First-principles data

## O vacancy near the interface in ZrO2/SiO2/Si(001), 3.7 Å into the amorphous ZrO2 from interface 3, the second interface of SiO2 with ZrO2, at a site bonded to 3 Zr
HSE06 results
remark: one site in one model; this method missed its lab check
isotropic Zr-91 hyperfine coupling constant of the atom with the largest spin density, charge state +1: -281.7 MHz

## an O vacancy with added F near the interface of amorphous ZrO2 on amorphous Al2O3, 0.1 Å into the amorphous Al2O3 from interface 1
HSE06 results
remark: one site in one model; this method missed its lab check
isotropic Zr-91 hyperfine coupling constant of the atom with the largest spin density, charge state 0: -21.2 MHz